First-principles data

| Crystal | Space group | Case | Functional | Birefringence at 1064 nm | Shortest phase-matched harmonic [nm] | measured |
|---|---|---|---|---|---|---|
| AgZnAlO3 | R3m, no. 160 | wavelength: 1064 | crystal optics for second-harmonic generation (r2SCAN's bands, shifted to HSE06's gap) | 0.036 | 763 | - |
| Cs2LiVO4 | Pmn21 | wavelength: 1064 | crystal optics for second-harmonic generation (r2SCAN+rVV10's bands, shifted to HSE06's gap) | 0.015 | 771 | - |
| Rb2LiVO4 | Cmc2_1, no. 36 | wavelength: 1064 | crystal optics for second-harmonic generation (r2SCAN's bands, shifted to HSE06's gap) | 0.023 | 553 | - |
| lead carbonate | R3m, no. 160 | wavelength: 1064 | crystal optics for second-harmonic generation (r2SCAN's bands, shifted to HSE06's gap) | 0.271 | 258 | PbCO3 (cerussite, Pnma): size of the birefringence 0.275 (at 589 nm) |